formula	space group	system	method	remark	result
InGaZnO4:Ti (R3m, 11.1% substitution on the Zn site, [Ti] = 1.4×10²¹ cm⁻³)	-	crystal with Ga and Zn in separate layers, periodic array of neutral dopants, at the undoped r2SCAN lattice, no spin-orbit coupling	TASK on r²SCAN geometries	the same calculation in HSE06 missed its lab check	theoretical ΔEg on doping (host-like band edges) 0.143 eV
clean (111) surface of copper	-	reaction HfI4 → HfI3* + I* at a full inhibitor layer of butanethiol (bound by BuSH → C4H9S* + ½ H2; 6.1 per nm²), 1.48 nm² cell	rev-vdW-DF2//r²SCAN+rVV10	not checked against measurements; a higher saddle may lie on the way; an inhibitor lifts off the surface, over an unknown barrier; an unconfirmed saddle; includes a rearrangement of the surface; the inhibitors move aside, over an unknown barrier	ETS relative to the separated reactants 1.67 eV; activation barrier relative to the adsorbed state 2.05 eV; transition-state energy difference between the inhibited and uninhibited surfaces (inhibited − uninhibited, each at its best site) 3.65 eV
Mo	Im-3m	off-center F on Mo's site	PBEsol + defect scattering theory	-	Δρ0/c in the dilute limit 9.51 μΩ cm per at.%
amorphous Al2O3 with 7.2 OH per nm²	-	-	PBEsol ΔSCF on r²SCAN+rVV10 geometries	one small patch, and a learned potential made the glass; the surface is metastable, as it has a lower form	O 1s binding energy (interior line, about 5 Å deep, referenced to the vacuum level, calibrated to one measured line) 536.04 eV
Si–N bond-breaking reaction of Si(NHSiH3)2(OH)-NHSiH3 (a cluster representing silicon nitride) with HF and HCl in water	-	3 further explicit waters, etchant at 1 mol/L, its parts already together, associative path	ωB97M-V/SMD//B3LYP-D4	this method missed its lab check; ωB97M-V's Si-N barriers are far below those from measured etch rates	effective activation Gibbs energy at 25 °C (maximum rise above the lowest preceding minimum, reactants included) 27.4 kJ/mol; base-10 logarithm of the per-bond Eyring rate in s⁻¹ at 25 °C and a pre-associated etchant concentration of 1 mol L⁻¹ 8.0
tungsten-doped In2O3 (Ia-3) with [W_In] = 1.9×10²¹ cm⁻³ (6.25% of that sublattice)	-	periodic array of neutral dopants, site beside 6 O, at the undoped r2SCAN lattice, site symmetry 2, no spin-orbit coupling	TASK on r²SCAN geometries	not checked against measurements; another form is close in energy, and other methods may prefer it	spectral weight of the unfolded band at the Fermi surface 75 %; W contribution to the band at the Fermi level 14 %; contribution of the replaced host atom to the band at the Fermi surface before doping 3.3 %
F_ad on Ru(0001)	-	-	detailed balance with unit sticking on r²SCAN+rVV10//rev-vdW-DF2	the same calculation in rev-vdW-DF2 missed its lab check on binding energies	log10 k_des (s⁻¹) at 200 °C -30.1; log10 k_des (s⁻¹) at 300 °C -22.4; log10 k_des (s⁻¹) at 400 °C -17.0
O-site Cl dopant in a-InGaZnO4	-	at an O site originally bonded to Ga at 1.90 Å, Zn at 2.13 Å, In at 2.18 Å, In at 2.25 Å	DD-PBE0	a learned potential made the glass; not checked against measurements; one site in one model; includes a lasting rearrangement of the glass	V_O filling energy per ½Cl2 (charge 0 vacant, +1 occupied, εF at the CBM, negative if energy is released) -1.83 eV; V_O filling energy per ½Cl2 (charge +2 vacant, +1 occupied, εF at the CBM, negative if energy is released) -2.70 eV
3C-SiC	F-43m	Rh on Si's site, charge +1	HSE06 (partly with r²SCAN force constants) + T-matrix	not checked against measurements; the defect's scattering is probably a little low; a weak resonance can come from the cell's size; from a small supercell, whose images affect the defect strongly	phonon frequency at the scattering resonance 4.6 THz
*Al(N(CH3)2)2 + *RhCl3 → *Al(N(CH3)2)2Cl + *RhCl2 step over the Al–Rh-terminated RhAl (110) facet	-	-	optB88-vdW//rev-vdW-DF2	the same calculation in rev-vdW-DF2 missed its lab check; the path may rise further; only an estimate, as no saddle converged	energy barrier measured from the isolated adsorbed reactants 0.21 eV
non-crystalline Ga-Zn oxide of metal composition Ga:Zn = 5:1	-	O atom (of those within 4 Å) whose 1s level changes most at an O vacancy (charge +2)	HSE06 on r²SCAN geometries	such values missed their lab check; a learned potential made the glass; some sites include a lasting rearrangement of the glass	mean magnitude of the ¹⁷O quadrupolar coupling constant C_Q over 7 sites 5.10 MHz; ¹⁷O NMR quadrupolar coupling magnitude abs(C_Q), lowest of 7 sites 3.57 MHz; max abs(C_Q) of ¹⁷O over 7 sites 6.57 MHz; 1σ scatter of absolute ¹⁷O C_Q values over 7 sites 1.23 MHz
O-terminated TiN(111) with 1 ML O on the sites of the next N layer and H on 1/3 of the O atoms	-	reaction O-H* + Ru(tmm)(CO)3 → O-Ru(CO)3(tmm·H)* (Ru(tmm)(CO)3 = tricarbonyl(trimethylenemethane)ruthenium), 0.93 nm² cell, gas at 10 Pa	transition-state theory on r²SCAN+rVV10	this method missed its lab check on sticking probabilities; a structure isn't fully relaxed; the saddle may be that of another motion	Arrhenius activation energy of the reaction from the adsorbed state at 250 °C 1.53 eV; log10 of the pre-exponential factor for the reaction from the adsorbed state in s⁻¹ at 250 °C 12.9; log10(k/s⁻¹) from the adsorbed state at 250 °C -1.8; log10 of the back-reaction rate constant in s⁻¹ at 250 °C -0.8; log10 of the gross forward rate per site in s⁻¹ at 250 °C, not corrected for the reverse reaction -8.9
gas-phase protolysis Ir(acac)(cod) + N2H4 → Ir(NH2NH)(cod) + Hacac	-	Hacac: acetylacetone (enol), acac: acetylacetonate, cod: 1,5-cyclooctadiene	ωB97M-V//ωB97X-D3(BJ)	this method missed its lab check on transition metals' reaction enthalpies	ΔrH(298 K) 108.9 kJ/mol; Gibbs free energy change for the reaction at 100 °C and 1 bar 98.9 kJ/mol; Gibbs free energy change for the reaction at 200 °C and 1 bar 95.7 kJ/mol; Gibbs free energy change for the reaction at 300 °C and 1 bar 92.4 kJ/mol; Gibbs free energy change for the reaction at 400 °C and 1 bar 89.0 kJ/mol
wurtzite AlN	P63mc	Ga on Al's site next to a vacancy of Al, in the lowest form on its migration path	r²SCAN	a rival form or path lies close; not checked against measurements	P_min (q = -3, EF at VBM), lowest principal value of the elastic dipole tensor Pij (P > 0 for expansion) -10.3 eV; intermediate principal value of the force dipole tensor (elastic dipole, positive for dilation of the crystal) in the -3 charge state, EF at the valence band top 24.2 eV; maximum eigenvalue of the elastic dipole tensor Pij for q = -3 and EF = E_VBM (positive = expansive) 24.2 eV
non-crystalline In-Zn oxide of metal composition In:Zn = 1:1	-	O atom (bonded to 2 In and 2 Zn; 3.16 Å from the defect) at an O vacancy (charge +2; the missing O was bonded to 1 In and 3 Zn; nearest metals Zn at 2.3 Å, Zn at 2.3 Å, Zn at 2.5 Å, In at 2.5 Å and Zn at 3.0 Å)	LAK on r²SCAN geometries	such values missed their lab check; a learned potential made the glass	¹⁷O quadrupolar coupling constant C_Q 2.82 MHz
gas-phase reaction Zr(N(CH3)2)4 + cyclo[NHSiH2NHSiH2] → Zr(NHSiH2NHSiH2N(CH3)2)(N(CH3)2)3	-	second reactant: a molecular model of a silazane ring of two Si; surface modeled: silicon nitride	transition-state theory with Eckart tunneling on PBE0-D3(BJ)//ωB97X-D3(BJ)	not checked against measurements; a structure keeps a stray imaginary mode; overstated, as the saddle lies below the reactants	log₁₀[k∞(100 °C)/(cm³ molec⁻¹ s⁻¹)] -9.6; log₁₀[k∞(200 °C)/(cm³ molec⁻¹ s⁻¹)] -9.8; log₁₀[k∞(300 °C)/(cm³ molec⁻¹ s⁻¹)] -10.8; log₁₀[k∞(400 °C)/(cm³ molec⁻¹ s⁻¹)] -11.6
aqueous cleavage of the Ge-Ge bond of Ge(GeH3)(OH)2-GeH3 (a cluster model of germanium) by F⁻ with NH4⁺	-	3 further explicit waters, etchant at 1 mol/L, its parts already together, associative path	ωB97M-V/SMD//B3LYP-D4	this method missed its lab check; ωB97M-V's barriers for Ge and SiGe are far above those from measured etch rates	gas-phase electronic contribution to the activation free energy at 25 °C 37.3 kJ/mol; ΔΔG‡_solv (continuum model, 25 °C) 29.7 kJ/mol; ΔZPE‡ at 25 °C -6.6 kJ/mol; thermal enthalpy part of the Gibbs energy barrier at 25 °C -1.4 kJ/mol; entropic component of the activation free energy (−TΔS, 25 °C) 58.3 kJ/mol
scandium-doped wurtzite AlN (50% of cation sites)	-	(0001) film at -2% biaxial strain, one quasi-random Al24Sc24N48 cell, uniform polarization reversal through the layered hexagonal structure	r²SCAN+rVV10	-	half of the polarisation reversal 2P_s along the c-axis 101.8 μC/cm²; mean anion displacement relative to the cations 0.999 angstrom; effective charge per anion over the polarization reversal path -3.04 e
the gas-phase reaction Mn(CF3)(CO)5 → Mn(CO)5 + CF3	-	-	r²SCAN-D4//PBE0-D3(BJ)	-	bond dissociation enthalpy at 298 K 214.9 kJ/mol
Nb(110) + 0.8 Br nm⁻² (terrace)	-	etch step *NbBr3 + *Br → NbBr4(g) (the Nb is an adatom, and takes Br from the terrace), 1.23 nm² cell	RPBE//r²SCAN+rVV10	not checked against measurements; the saddle may be that of another motion	forward activation energy 0.48 eV; Ea,rev (from the adsorbed products) 0.19 eV
non-crystalline In-Ga oxide of metal composition In:Ga = 1:2	-	O atom (neighbours Ga at 1.88 Å (which has 4 O), Ga at 2.08 Å (5 O), In at 2.22 Å (5 O), In at 2.35 Å (6 O); 2.41 Å from the defect) at an O vacancy (charge +1; the missing O was bonded to 1 In and 2 Ga; nearest metals Ga at 1.5 Å, Ga at 1.9 Å, In at 2.4 Å, Ga at 3.5 Å and Ga at 3.5 Å)	LAK on r²SCAN geometries	a learned potential made the glass; this form is never the stable one in HSE06	Ns↑ − Ns↓ in the atom's PAW sphere 0.005 electrons; np↑ − np↓ within the atomic PAW sphere 0.069 electrons
ZrHfO4	Pc	defect pair of O-site N and Hf-site Al, an ordered alloy, in its lowest form at each charge	r²SCAN	the pair may not be bound; not checked against measurements	trace of the relaxation volume tensor for q = -2, EF at the VBM 0.6 Å^3; relaxation volume for q = -2, EF at the CBM -3.6 Å^3; linear strain dependence of the formation energy under in-plane biaxial tension on (001), defect charge -2, Fermi level pinned at the valence band edge 43 meV/%; dE^f/dε under [100] uniaxial tension, charge state -2, EF = EV 46 meV/%
the reaction SiCl2F2* → SiCl2F* + F* on Si-terminated C54-TiSi2(111)	-	-	rev-vdW-DF2	DFT didn't follow the whole path	stretched Si-F bond length in the TS geometry (bond breaking) 1.73 angstrom; transition-state imaginary-mode wavenumber with immobile slab atoms, sign dropped 37 1/cm; Bader charge on the adsorbate in the transition state (net) -0.51 e; zero-point energy correction to the forward activation energy -0.03 eV
scandium-doped wurtzite GaN (50% of cation sites)	-	stress-free, one quasi-random Ga24Sc24N48 cell, single domain	LDA	not checked against measurements	elastic stiffness C11 270 GPa; elastic stiffness C12 160 GPa; elastic stiffness C13 136 GPa; elastic stiffness C33 138 GPa; elastic stiffness C44 83 GPa
the first intermediate in the aqueous cleavage of the Si-O bond of Si(OSiH3)3-OSiH3 (a cluster model of SiO2) by water	-	3 further explicit waters, in pure water, associative path; at this point: adduct	B3LYP-D4/C-PCM	-	Si-O bond distance (bond to the leaving group) 1.725 angstrom
Hf-doped wurtzite Zn0.67Mg0.33O with Hf on 2.08% of cation sites and charge-compensating vacancies on 2.08% of cation sites	-	stress-free, one quasi-random Zn30Mg16HfO48 cell	LDA	not checked against measurements	static dielectric constant perpendicular to c at fixed strain 7.64; ε33^S (static) 9.98
gaseous Zr(OMe)2	-	name: dimethoxozirconium	CCSD(T)//ωB97X-D3(BJ)	not checked against measurements; a ground state's spin is unsure	first vertical ionization energy 6.04 eV; IE_ad 5.81 eV; EA_v 0.41 eV; EA_ad 0.69 eV
amorphous HfO2 with 6.7 OH per nm²	-	reaction Hf(NMe2)4 → HfC8H24N4(H)* (in which the surface's O-H bond parts, with what it took from the surface in brackets; Hf(NMe2)4 = tetrakis(dimethylamido)hafnium) at a full inhibitor layer of aniline (bound by aniline + OH* → C6H6N* + H2O; 4.2 per nm²), less one molecule per cell,, 1.19 nm² cell	HSE06-D3(BJ)//r²SCAN+rVV10	not checked against measurements; from a constrained structure, not a true saddle; one patch of a glass that a learned potential made	ETS relative to the separated reactants -0.82 eV; activation barrier relative to the adsorbed state 0.19 eV; transition-state energy difference between the inhibited and uninhibited surfaces (inhibited − uninhibited, each at its best site) 1.66 eV
diamond cubic Si	Fd-3m	defect pair of interstitial Li and a lattice vacancy, charge +1, spin 1, about Cs symmetry, nucleus: Si with 4 Si at 2.35 to 2.36 Å, 3.65 Å from the atom with the most spin, mean of 2 alike	HSE	the isotropic part lacks core polarization	A_iso(²⁹Si) -8.35 MHz; anisotropic ²⁹Si hyperfine constant b (A∥ = a + 2b) -2.31 MHz
methyl-terminated amorphous SiO2 with residual OH (2.8 Si-CH3 and 1.4 OH per nm²), a model of SiOCH	-	reaction O-H* + Ru(C6H6)(chd) → O-Ru(C6H6)(chd·H)* (Ru(C6H6)(chd) = (benzene)(1,3-cyclohexadiene)ruthenium), 1.45 nm² cell, gas at 10 Pa	transition-state theory on optB88-vdW//r²SCAN+rVV10	r2SCAN+rVV10 missed its lab check on sticking probabilities; a lower path may exist; one patch of a glass that a learned potential made; the product can fall back, so it assumes a further step that takes 1 s; the slab may have a lower form	log10 of the site-normalized net reaction rate in s⁻¹ at 150 °C, with competing channels neglected -5.8; log10 of the site-normalized net reaction rate in s⁻¹ at 250 °C, with competing channels neglected -7.7; log10 of the site-normalized net reaction rate in s⁻¹ at 350 °C, with competing channels neglected -9.0; log10 of the site-normalized net reaction rate in s⁻¹ at 450 °C, with competing channels neglected -9.9
gas-phase reaction Cu(mmp)2 → Cu(mmp) + mmp	-	mmp: 1-methoxy-2-methyl-2-propoxo	a collision-limit estimate on ωB97M-V//PBE0-D3(BJ)	not checked against measurements	log10 of an upper bound on the high-pressure rate constant in s⁻¹ at 200 °C -14.8; log10 of an upper bound on the high-pressure rate constant in s⁻¹ at 300 °C -8.5; log10 of an upper bound on the high-pressure rate constant in s⁻¹ at 400 °C -4.1
the gas-phase reaction CuCp(PEt3) → CuCp + PEt3	-	-	PBE0-D3(BJ)	-	d_reactant(Cu-P), leaving ligand 2.114 angstrom; cumulative Wiberg-Mayer bond order of the leaving ligand to the remaining fragment 0.62; relaxed force constant of the dissociating bond 189 N/m; Bader charge of the leaving ligand in the reactant 0.22 e; vertical bond dissociation energy, electronic energy only 247 kJ/mol